Simulation summary

* tetragonal CaYC4 (space group P4/nmm, No. 129): DFT-r2SCAN lattice constant a 3.747 Å, lattice constant c 12.59 Å, density 3.325 g/cm³, mean distance to the nearest neighbour 1.680 Å, mean distance from Ca to its 10 nearest neighbours 2.693 Å
* Ta4AlC3 (space group P63/mmc), Na substituting for Ta (3-fold site), 12.5% Na: DFT-r2SCAN lattice constant a 3.135 Å, lattice constant c 25.14 Å, mean distance from the doped site to its 3 nearest neighbours 2.525 Å, change in volume per atom 4.771 %
* triclinic Nb4Ru5Ir (space group P-1, No. 2): DFT-r2SCAN lattice constant a 4.739 Å, lattice constant b 5.444 Å, lattice constant c 6.573 Å
* orthorhombic ordered Mg0.4Cd0.6S0.6Se0.4 (space group Imm2, No. 44), As_S (site 2 of 3), 1 in 9: DFT-r2SCAN lattice constant a 4.223 Å, lattice constant b 4.235 Å, lattice constant c 28.95 Å, mean distance from the doped site to its 4 nearest neighbours 2.615 Å, change in volume per atom 1.176 %
* cubic Fr2YInI6 (space group Fm-3m, No. 225), Cl_I, 1 in 24: DFT-r2SCAN lattice constant a 12.64 Å, mean distance from the doped site to its 2 nearest neighbours 2.939 Å, change in volume per atom -0.963 %
* orthorhombic Ti6O (space group Cmmm, No. 65): DFT-r2SCAN lattice constant a 4.465 Å, lattice constant b 8.181 Å, lattice constant c 5.752 Å, density 4.793 g/cm³, mean distance to the nearest neighbour 2.189 Å, shortest distance between two atoms 2.043 Å
* Co2ZrSi2 (space group I4/mmm), Ga substituting for Zr, 1 in 5: DFT-r2SCAN lattice constant a 3.726 Å, lattice constant c 9.640 Å, mean distance from the doped site to its 16 nearest neighbours 2.988 Å, change in volume per atom 0.747 %
* orthorhombic Ni4Cu3Al (space group Pmm2, No. 25): DFT-r2SCAN lattice constant a 2.559 Å, lattice constant b 8.084 Å, lattice constant c 4.296 Å
* tetragonal Mn2FeSi (space group I4/mmm, No. 139): DFT-PBEsol (remark: doubtful) lattice constant a 3.902 Å, lattice constant c 11.20 Å
* rhombohedral Na2ScAgCl6 (space group R3, No. 146): DFT-PBEsol lattice constant a 6.781 Å, lattice constant c 17.79 Å
* rhombohedral ordered Ba0.5Ca0.5 (space group R-3m, No. 166), Sr_Ca, 1 in 16: DFT-r2SCAN lattice constant a 4.197 Å, lattice constant c 20.99 Å, mean distance from the doped site to its 12 nearest neighbours 4.280 Å, change in volume per atom 0.966 %
* SnGe3 (space group Cm), In substituting for Ge (site 10 of 12), 1 in 36: DFT-r2SCAN lattice constant a 7.260 Å, lattice constant b 4.193 Å, lattice constant c 27.53 Å, mean distance from the doped site to its 4 nearest neighbours 2.631 Å, change in volume per atom 0.818 %
* Pb7S2Se5 (space group C2/m): DFT-r2SCAN lattice constant a 7.495 Å, lattice constant b 4.326 Å, lattice constant c 24.85 Å
* rhombohedral GaS (space group R-3m, No. 166), B_S, 1 in 14: r2SCAN+D3(BJ) lattice constant a 3.611 Å, lattice constant c 22.60 Å, change in volume per atom -1.308 %
* orthorhombic Ga2AlSb3 (space group Pmm2, No. 25), Mg_Ga (site 2 of 3), 6.25% Mg: DFT-r2SCAN lattice constant a 4.346 Å, lattice constant b 13.09 Å, lattice constant c 6.163 Å, mean distance from the doped site to its 4 nearest neighbours 2.751 Å, change in volume per atom 0.545 %
* monoclinic Fe3Ni8 (space group C2/m, No. 12): DFT-r2SCAN lattice constant a 7.880 Å, lattice constant b 3.488 Å, lattice constant c 9.023 Å, density 8.849 g/cm³, mean distance to the nearest neighbour 2.464 Å, β of the conventional cell 105.4 °